Computed values

With PBE0-D3(BJ)//ωB97X-D3(BJ), we obtain for gaseous Ga(OH)3 (name: trihydroxogallium) (remark: not checked against measurements) a vertical ionization potential of 11.28 eV, an IE_ad of 10.68 eV, an adiabatic electron affinity of 0.58 eV and an anion VDE of 1.97 eV. Calculations on the gas-phase dissociation MoOCl(NH2) → MoOCl + NH2 with CCSD(T)//ωB97X-D3(BJ) (remark: not checked against measurements; some of this molecule's thresholds have a large triples correction; a ground state's spin is unsure) yield an energy required to break the bond at T = 0 K of 3.68 eV. With transition-state theory on r²SCAN+rVV10, we obtain for the reaction [C6H6N]* + MoOCl4 → Cl* + [C6H6N]MoOCl3 at a full inhibitor layer of aniline (bound by aniline → C6H6N* + ½ H2; 4.5 per nm²) on TiN (100), bare (1.78 nm² cell, gas at 10 Pa) (remark: not checked against measurements; an unconfirmed saddle; other bonds change too; with estimated vibrations) a log10 of the back-reaction rate constant in s⁻¹ at 400 °C of 9.7 and a log10 of the reactive uptake coefficient at 400 °C of 0.0. Calculations on Ga migration by the vacancy mechanism in Nb in Im-3m (path: the lowest for long-range travel, on Nb's site, paired with a vacancy of Nb) with r2SCAN (remark: an unconfirmed saddle; the same calculation in PBEsol missed its lab check) yield a pressure derivative of the migration barrier, dE_m/dP of 1.8 Å³, a biaxial strain sensitivity of the activation energy for migration, (110) plane, tension positive, signed minimum over orientations of -52 meV/%, a biaxial strain sensitivity of the activation energy for migration, (110) plane, tension positive, signed maximum over orientations of 34 meV/% and a strain coefficient of the migration energy under uniaxial tension along [100] of -6 meV/%. Calculations on Cl at a vacancy trap on the Ni sublattice of Ni3Al in Pm-3m (Cl next to 4 Ni and 4 Al, including the vacancy's formation, Cl taken from HCl with release of H2, removed Ni referred to the pure element) with r2SCAN (remark: not checked against measurements; run without spin, though r2SCAN would give the crystal moments) yield a solution energy E_sol excluding zero-point energy of 3.23 eV and a ZPE-corrected solution energy of 3.23 eV. With ωB97M-V/SMD//B3LYP-D4, we obtain for the oxidative attack of peracetic acid on the Ge–Si bond of Ge(GeH3)2(OH)–SiH3 (a cluster mimicking SiGe) in aqueous medium (3 further explicit waters, etchant at 1 mol/L, multistep oxidation) (remark: this method missed its lab check; the change with temperature is unreliable; the vibrations don't confirm a saddle; ωB97M-V's barriers for Ge and SiGe are far above those from measured etch rates) a ΔG‡(80 °C, largest rise from reactants or any earlier minimum) of 84.0 kJ/mol and a log10 of the reaction rate per bond in 1/s from the Eyring equation at 80 °C with 1 M etchant of 0.4. Calculations on the Sb–Au pair (neutral atoms, isolated) (lowest electronic state found, relative to the separate atoms) with scalar-relativistic LDA (remark: not checked against measurements) yield a pair interaction energy at an interatomic distance of 0.4 Å of 8670.6 eV, a pair interaction energy at an interatomic distance of 0.45 Å of 6044.3 eV, a pair interaction energy at an interatomic distance of 0.5 Å of 4363.8 eV, a pair interaction energy at an interatomic distance of 0.6 Å of 2441.2 eV, a pair interaction energy at an interatomic distance of 0.7 Å of 1407.8 eV and a pair interaction energy at an interatomic distance of 0.8 Å of 835.0 eV. Calculations on AlCpCl2 adsorbed on Al/Co-terminated CoAl(110) with RPBE//rev-vdW-DF2 (remark: the same calculation in rev-vdW-DF2 missed its lab check) yield an adsorption energy, with more negative values meaning stronger binding of -1.30 eV and a formation energy taking Al(s), CH4(g), HCl(g) and H2(g) as the reference states of 3.12 eV.